Calculated properties

Task: estimate the rev-vdW-DF2 result for CCCC(CF2)O adsorbed on Al/Cu-terminated η2-CuAl(001) (axes b < c < a).
Answer: shortest interfacial C–Al bond, adsorbate C to surface Al 1.93 angstrom, shortest interfacial C–Cu bond, adsorbate C to surface Cu 2.18 angstrom, shortest interfacial O–Al bond, adsorbate O to surface Al 1.80 angstrom, length of the longest C-C bond within the adsorbed species 1.49 angstrom, intramolecular C–O bond length of the adsorbed species 1.32 angstrom and intramolecular C–F bond length of the adsorbed species 1.38 angstrom